A F atom occupying an O lattice site (F<sub>O</sub>) (site 3 of 3) in KFeTi<sub>2</sub>O<sub>6</sub> (C2/c, #15) (1-in-24 replacement) was studied in r²SCAN (remark: not the ground state), where its substitution energy equals -0.57 eV.

A Zn atom occupying a Pd lattice site (Zn<sub>Pd</sub>) in Pd<sub>2</sub>B (Pnnm, #58) (1-in-16 replacement) was studied in OFR2 (remark: doubtful: it includes the strain energy of another functional's geometry), where its substitution energy equals 1.07 eV.

A Mn atom occupying a Zn lattice site (Mn<sub>Zn</sub>) in Cu<sub>6</sub>ZnO<sub>8</sub> (Fm-3m, #225) (1-in-4 replacement) was studied in N12 (remark: doubtful: it includes the strain energy of another functional's geometry), where its substitution energy equals -0.85 eV.

Within PBEsol, a Se atom occupying a Te lattice site (Se<sub>Te</sub>) in Sc<sub>2</sub>SbTe (P4/mmm, #123) (1-in-8 replacement) is found to have a substitution energy of -0.92 eV.